DFT results

hybrid DFT (HSE06) run on wurtzite GaN [P63mc], Mn on Ga's site next to interstitial H, charge 0, spin 5/2, about C3v symmetry, nucleus: H with 1 N at 1.01 Å and 1 Mn at 1.90 Å, part of the defect, 1.9 Å from the atom with the most spin finished: principal ¹H hyperfine value (smallest in size) = -18.3 MHz, principal ¹H hyperfine value (middle in size) = -18.3 MHz, principal ¹H hyperfine value (largest in size) = 19.9 MHz
hybrid DFT (HSE06) run on Al1 N1, yttrium–hydrogen defect pair (Y_Al–H_i), charge 0, spin 1/2, about Cs symmetry, nucleus: H with 2 Al at 2.00 Å, 4 N at 2.04 to 2.28 Å and 1 Y at 2.15 Å, part of the defect and with the most spin (remark: this charge is never the stable one) finished: principal ¹H hyperfine value (smallest in size) = 1081 MHz, principal ¹H hyperfine value (middle in size) = 1081 MHz, principal ¹H hyperfine value (largest in size) = 1088 MHz